Simulation summary

When a Li dopant on a Ga site adjacent to an Al dopant on a Ga site in wurtzite gallium mononitride (net spin 1 μB at charge -1 and 0 μB at charge -2) is calculated with HSE06 + one-dimensional multiphonon theory (remark: the carrier changes its orbital on the way; from an extrapolated curve; other routes probably dominate; such values missed their lab check badly, and real capture can be far faster), the σ<sub>p</sub> (direct multiphonon, 300 K, q = -2) is 1.6e-16 cm², the σ<sub>p</sub> (direct multiphonon, 150 K, q = -2) is 2.1e-16 cm², the σ<sub>p</sub> (direct multiphonon, 450 K, q = -2) is 1.7e-16 cm², the direct multiphonon hole capture coefficient at 300 K for the defect in charge state -2 is 1.6e-09 cm³/s and the E<sub>a</sub> of the hole-capture cross-section σ<sub>p</sub>(T) around 300 K (initial charge state q = -2) is 0.00 eV.
When H in an interstitial position adjacent to a Si dopant on an Al site in sapphire (aluminum(III) oxide) (net spin 0 μB at charge +2 and 1 μB at charge +1) is calculated with r²SCAN + one-dimensional multiphonon theory with HSE06 coupling (remark: it has rearranged away from the named sites; one charge is never the lowest (negative U); the pair isn't bound at some charges; one vibration describes it poorly; from an extrapolated curve; other routes probably dominate; such values missed their lab check badly, and real capture can be far faster), the direct non-radiative multiphonon capture cross-section for electrons at 300 K, defect initially in charge state +2 is 6.3e-17 cm².
When a Pt substitutional adjacent to a C substitutional in elemental silicon-I (net spin 0 μB at charge 0 and 1 μB at charge -1) is calculated with HISS + one-dimensional multiphonon theory with HSE06 coupling (remark: from an extrapolated curve; such values missed their lab check badly, and real capture can be far faster), the direct non-radiative multiphonon capture cross-section for electrons at 300 K, defect initially in charge state 0 is 2.3e-16 cm².